Simulation summary

CH3OH* → CH3* + OH* on Mo(110) precovered with 8.0 O atoms/nm² (1.12 nm² cell) was studied in RPBE//rev-vdW-DF2 (remark: any barrier to entering the layer is left out), where its energy of the activated complex relative to the reactant in the gas phase equals 0.97 eV. the cleavage of H2O* into OH* and H* on the (0001) face of ruthenium predosed with 3.1 Me-amd per square nanometre (1.59 nm² cell, Me-amd: N,N'-dimethylacetamidinate) was studied in RPBE//rev-vdW-DF2 (remark: any barrier to entering the layer is left out), where its energy of the activated complex relative to the reactant in the gas phase equals 0.62 eV.